DFT results

With HSE06, we obtain for the (11-20) facet of trigonal Co2NiAl3 (No. 156) (t_film = 6.7 Å) (remark: doubtful) a work function Φ of 4.16 eV.
With HSE06, we obtain for the (100) facet of orthorhombic CaCuAl (No. 62) (t_film = 7.0 Å) a work function Φ of 3.66 eV.
Calculations on the (110) facet of orthorhombic Rh2Sn (No. 62) (t_film = 10.0 Å) with rev-vdW-DF2 yield a work function Φ of 4.73 eV.
With LDA, we obtain for a 2D form of monoclinic NbCo2Te3 (No. 11) (2 monolayers) a work function Φ of 4.58 eV.
With LDA, we obtain for the (110) facet of Heusler TiCo2Sn (t_film = 8.5 Å) (remark: doubtful) a work function Φ of 4.22 eV.
With HSEsol, we obtain for a (110)-oriented film of YAg2In (thickness of about 10 Å, with substitution of the outermost Ag by Cu) a work function Φ of 3.55 eV.
Calculations on the (001) facet of orthorhombic Rh4Ni (No. 71) (t_film = 19.7 Å) with PBEsol yield a work function Φ of 4.87 eV.
With LDA, we obtain for the (010) facet of orthorhombic BaZnGa (No. 62) (t_film = 9.7 Å) a work function Φ of 2.67 eV.
Calculations on the (100) facet of orthorhombic Sc2NiIn2Sn4 (No. 65) (t_film = 6.3 Å) with HSE06 yield a work function Φ of 4.11 eV.
With BEEF-vdW, we obtain for the (010) facet of monoclinic YSc2Hf3N6 (No. 12) (t_film = 14.4 Å) a work function Φ of 3.10 eV.
With WC, we obtain for a (10-10) film of MgIn2As2 (about 10 Å thick (on the ordered crystal's own axes), with Tl for the outermost In) a work function Φ of 4.40 eV.
With r2SCAN, we obtain for the (110) facet of tetragonal Ni3InAl2 (No. 123) (t_film = 6.2 Å) a work function Φ of 4.73 eV.
Calculations on the (11-20) facet of rhombohedral Al2B3P4As (No. 160) (t_film = 5.2 Å) with r2SCAN yield a work function Φ of 5.13 eV.
With PBEsol, we obtain for a (110) film of MnFe2Ge (about 8 Å thick, with Ru for the outermost Fe) (remark: doubtful) a work function Φ of 4.80 eV.
Calculations on the (110) facet of tetragonal Ru4FeAl5 (No. 123) (t_film = 6.3 Å) with PBEsol yield a work function Φ of 4.80 eV.
With r2SCAN+D3(BJ)-ATM+SOC, we obtain for the (110) facet of tetragonal Ba2SrCa (No. 99) (t_film = 13.5 Å) a work function Φ of 2.54 eV.
Calculations on the (10-10) facet of hexagonal FeB2 (No. 194) (t_film = 9.6 Å) with r2SCAN (remark: doubtful) yield a work function Φ of 4.22 eV.
With PBEsol, we obtain for the (100) facet of tetragonal TaCo2Al5 (No. 139) (t_film = 9.7 Å) a work function Φ of 4.61 eV.
With HSE12s, we obtain for the (110) surface of Y5RuIr4 (P4/mmm) (9.6 Å film) a work function Φ of 3.64 eV.
With PBEsol, we obtain for the (100) surface of AuAg8 (I4/mmm) (17.2 Å film) a work function Φ of 4.33 eV.
With HSE06, we obtain for the (11-20) facet of rhombohedral SrCa2Zn2Ga2 (No. 166) (t_film = 11.2 Å) a work function Φ of 3.39 eV.
Calculations on the (010) surface of Au2Ag6Sb (Immm) (4.3 Å film) with HSE06 (remark: doubtful) yield a work function Φ of 3.98 eV.
Calculations on a (001)-oriented film of SrPd5Bi2 (thickness t ≈ 12 Å (ordered-cell indices), Pb substitution at the outermost Bi sites) with PBEsol yield a work function Φ of 4.08 eV.
With r2SCAN+D3(BJ)-ATM, we obtain for the (11-20) surface of ThCd2 (P6/mmm) (7.5 Å film) a work function Φ of 3.96 eV.
With r2SCAN+D3(BJ)-ATM, we obtain for the (10-10) facet of rhombohedral MgScS2 (No. 166) (t_film = 10.4 Å) a work function Φ of 4.04 eV.
With PBEsol, we obtain for a (100)-oriented film of SrIrNiSb2 (thickness t ≈ 11 Å (ordered-cell indices), Co substitution at the outermost Ir sites) a work function Φ of 3.87 eV.
Calculations on the (100) facet of orthorhombic Ni5Ge (No. 65) (t_film = 5.3 Å) with r2SCAN yield a work function Φ of 4.86 eV.
With HSE06, we obtain for the (010) facet of orthorhombic Mo3CoNi2Si3 (No. 44) (t_film = 8.1 Å) a work function Φ of 4.57 eV.
Calculations on the (100) facet of monoclinic YHf2Zr3N6 (No. 12) (t_film = 20.6 Å) with r2SCAN+D3(BJ) yield a work function Φ of 2.18 eV.
With r2SCAN, we obtain for a (11-20)-oriented film of Ca2Mg2Cu (thickness t ≈ 8 Å (ordered-cell indices), Sr substitution at the outermost Ca sites) a work function Φ of 3.07 eV.
With r2SCAN+SOC, we obtain for the (110) facet of tetragonal Y2CuGa (No. 123) (t_film = 7.3 Å) a work function Φ of 3.46 eV.
Calculations on a 2D form of tetragonal MnFeS2 (No. 115) (1L nanosheet) with rVV10 (remark: doubtful) yield a work function Φ of 5.02 eV.